DFT results

compound	space group	system	theory	result	measured
PbMoTeO6	P-421m	-	r2SCAN	magnetization M 0.00 Bohr magnetons per atom	-
tetragonal TlSe	-	-	HSE06	E_f -0.33 eV atom⁻¹	formation enthalpy = -61 kJ/mol (α, 298.15 K, electrochemical cell)
IrOsRe2B2	P3m1, trigonal	spin polarization neglected	r2SCAN	bulk modulus K 375 GPa	-
MgCN2	R-3m, rhombohedral	-	derived from r2SCAN and from AFQMC on cohesion (with the RPA's size correction)	cohesive energy per unit volume (AFQMC) 0.497 eV/Å³	-
Cu2CaSiS4	Pc, monoclinic	-	r2SCAN	crystallographic density Dx 3.34 g/cm^3; E_coh per atom 4.26 eV atom⁻¹	-
Ti5Mo5Ge2B4	Cm	-	PBE	crystallographic density Dx 7.15 g/cm^3; formation energy with respect to competing phases 3 meV/atom; E_coh per atom 6.28 eV atom⁻¹; N(EF) 0.44 per eV per atom	-
Ba4Bi2S	I-42d	-	PBE	magnetization M 0.00 Bohr magnetons per atom	-
BeCaH4	I41/a, tetragonal	-	HSE06	calculated min. direct gap 4.65 eV	-
AgHgSe2O8	P-1, triclinic	-	r2SCAN	magnetization M 0.00 Bohr magnetons per atom	-
WNaN2	I-42d, tetragonal	spin polarization neglected	r2SCAN	bulk modulus K 70 GPa	-
Re3NbHf2	Ama2, orthorhombic	-	r2SCAN	crystallographic density Dx 15.72 g/cm^3; formation energy with respect to competing phases -11 meV/atom; E_coh per atom 7.36 eV atom⁻¹; N(EF) 0.57 per eV per atom	-
OsRe2C	P-3m1, trigonal	-	r2SCAN	average volume per atom 12.2 Å^3/atom	-